First-principles data

According to DFT (PBEsol), Ge5SiTaTi2 (C2) has a density of states within about 0.4 eV of the Fermi level of 0.339 states/eV per atom, a shear modulus (Hill average) of 115.5 GPa, a Young's modulus (Hill average) of 274.2 GPa, a highest zone-centre vibration of the computed cell of 341.5 cm⁻¹, an energy of mixing from Ti2TaGe6 and Ti2TaSi6 in the C222 structure of 6.944 meV/atom and a Poisson's ratio (Hill average) of 0.187.
At the HISS level, Co substituting for Fe (site 1 of 2) in FeNi2 (P-62m) (1 in 9) (remark: doubtful: the cell isn't fully relaxed) shows a density of states within about 0.4 eV of the Fermi level of 0.257 states/eV per atom, a spin polarisation near the Fermi level of -17.58 %, a net spin moment of the cell of 44.7 μB and a largest spin moment on one atom of 3.376 μB.
At the DFT (r2SCAN) level, BiC2GeSc4 (P-6m2) shows a lattice constant a of 3.403 Å and a lattice constant c of 14.22 Å.
According to DFT (PBEsol), GeP4SiZn2 (I-4) has a computed band gap of 1.04 eV.